hexagonal ZrNbGa(21-30) surface (space group P63/mmc, #194) by r2SCAN => electron work function 4.1 eV
monoclinic V7W2Mo2(132) surface (space group C2/m, #12) by r2SCAN => electron work function 4.0 eV
cubic Ca6Zn2N(111) surface (space group Fm-3m, #225) by r2SCAN => electron work function 3.5 eV
monoclinic Ti8O13(010) surface (space group C2/m, #12) by r2SCAN => electron work function 3.3 eV
monoclinic Y2Ir2Si(101) surface (space group C2/c, #15) by r2SCAN => electron work function 3.6 eV
Sr2In7 (space group P-3m1), (20-21) surface by r2SCAN => electron work function 3.6 eV
hexagonal LuFe6Sn6(0001) surface (space group P6/mmm, #191) by r2SCAN => electron work function 4.8 eV
cubic TaGe(100) surface (space group P213, #198) by r2SCAN => electron work function 4.2 eV
ε-Cu3Sb (space group Pmmn), (001) surface by r2SCAN => electron work function 4.6 eV
tetragonal MgRuSn4(110) surface (space group I4/mcm, #140) by r2SCAN+rVV10 => electron work function 4.4 eV
tetragonal Sc5Bi4Se(110) surface (space group I4/mmm, #139) by r2SCAN => electron work function 3.9 eV
triclinic Na13Pb2(001) surface (space group P-1, #2) by r2SCAN => electron work function 2.5 eV
monoclinic Sc2TiN3(10-1) surface (space group C2/m, #12) by r2SCAN => electron work function 2.4 eV
orthorhombic Ti2CuSi4(171) surface (space group Cmcm, #63) by r2SCAN => electron work function 4.5 eV
Ga2Zr5N3 (space group R-3m), (01-15) surface by r2SCAN => electron work function 3.5 eV
orthorhombic CoZnGa(001) surface (space group Pmmm, #47) by r2SCAN => electron work function 4.3 eV
hexagonal YCo3Ni2(30-31) surface (space group P6/mmm, #191) by r2SCAN => electron work function 3.9 eV
monoclinic Cu13Ga2(010) surface (space group C2/m, #12) by r2SCAN => electron work function 4.5 eV
orthorhombic CaPdSb(101) surface (space group Pnma, #62) by r2SCAN+rVV10 => electron work function 3.2 eV
r-TiAl2(116) surface by r2SCAN => electron work function 4.5 eV
tetragonal Ta2CrB2(100) surface (space group P4/mbm, #127), spin-restricted by PBEsol => electron work function 4.2 eV
tetragonal Ti5AlSb2(321) surface (space group I4/mcm, #140) by r2SCAN => electron work function 4.1 eV
MoGa2 (space group Cmcm), (010) surface by r2SCAN+rVV10 => electron work function 4.4 eV
cubic Laves phase CaAl2(110) surface by r2SCAN => electron work function 3.8 eV
hexagonal Sc2NbNi9(10-12) surface (space group P63/mmc, #194), spin-restricted by r2SCAN => electron work function 4.3 eV
orthorhombic Tc2FeAl3(103) surface (space group Pmmm, #47) by r2SCAN => electron work function 4.5 eV
orthorhombic Th2Cu2Sn(111) surface (space group Cmmm, #65) by r2SCAN+rVV10 => electron work function 3.6 eV
monoclinic Li2Ta3N5(010) surface (space group C2/m, #12) by r2SCAN => electron work function 2.7 eV
monoclinic SrNiPdBi2(013) surface (space group P21/m, #11), spin-restricted by r2SCAN => electron work function 3.8 eV
rhombohedral MgTi4Co5(0001) surface (space group R-3m, #166) by r2SCAN => electron work function 3.8 eV
ScWTc2 (space group Fm-3m), (110) surface by r2SCAN => electron work function 4.2 eV
tetragonal Ca7Ge3N2(103) surface (space group I4/mmm, #139) by r2SCAN => electron work function 2.5 eV